First-principles data

[r2SCAN+rVV10] Al3GaSb2As2 [Fmm2]: theoretical band-gap energy = 0.81 eV
[HSE06] HfMoSe₄ [Cmmm]: theoretical band-gap energy = 0.00 eV
[PBEsol] ordered GeZr₀.₅Ti₀.₅O₃ [Pmm2], at 6 gigapascals: theoretical band-gap energy = 1.39 eV
[GW (G0W0 from PBEsol)] YGaN₂ [P3m1]: theoretical band-gap energy = 1.50 eV
[PBE] zirconium disulfide (ZrS₂), atomically thin sheet: theoretical band-gap energy = 1.10 eV
[HSE06] ordered Ba₀.₅Sr₀.₅TiO₃ [Pmm2], uniaxial strain ε = +0.8% along [001]: theoretical band-gap energy = 3.49 eV [observed: Ba0.5Sr0.5TiO3 (alloy, Pm-3m): optical gap 3.96 eV (film)]
[r2SCAN0] KCdCl3 [Pm-3m]: theoretical band-gap energy = 4.39 eV
[vdW-DF] BaTeSe [Fmmm], +0.5% biaxial strain in the (010) plane: theoretical band-gap energy = 0.51 eV
[PBEsol] EuAg₃ [Fm3̄m]: theoretical band-gap energy = 0.00 eV
[revPBE] TlGaTe2, sheet, +1.5% uniaxial strain in its plane, at right angles to a shortest lattice vector, other dimensions held: theoretical band-gap energy = 0.66 eV
[PBE] SrPbSn2O6 [I-42m], -0.5% uniaxial strain along [110]: theoretical band-gap energy = 1.37 eV
[PBE0@PBE] ordered MoS₀.₅Se₁.₅, atomically thin sheet, biaxial in-plane strain ε = -0.75%: theoretical band-gap energy = 2.76 eV